Q: What does GGA-PBEsol give for monoclinic Cd1 Se2 Te1 (C2/m)?
A: The atomic volume is 25.6 Å^3/atom.

Task: estimate the optB88-vdW result for rhombohedral C2 S1 Se1 Y4 (R3m) (2 + 2 superlattice).
Answer: calculated energy band gap 0.32 eV